DFT results

compound & symmetry & theory & magnetic moment [μ_B/atom] \\
\hline
In₂TaSe₂ (indium tantalum selenide) & R3m & rev-vdW-DF2 & 0.00 \\
NiCr2Se2S2 & C2/m & r2SCAN+rVV10 & 0.00 \\
Sr2LaBiO6 & P21/c & DFT-r2SCAN & 0.00 \\
Pd₆HgTe₂ (palladium mercury telluride) & I4mm & DFT-r2SCAN & 0.00 \\
TiTaRe₂ intermetallic & Fm-3m & DFT-r2SCAN & 0.00 \\
ThAsTe & I4/mmm & r2SCAN+rVV10 & 0.00 \\
half-Heusler ScPtSb & F-43m & r2SCAN+rVV10 & 0.00 \\
RuOCl₂ & Immm & rev-vdW-DF2 & 0.00 \\
BeGeF₄ & P2₁ & DFT-r2SCAN & 0.00 \\
TlBH₄ & P4/nmm & DFT-r2SCAN & 0.00 \\
MgB (magnesium boride) & P6₃/mmc & r2SCAN+rVV10 & 0.00 \\
CaCl₂ (calcium chloride) & Pca2₁ & DFT-r2SCAN & 0.00 \\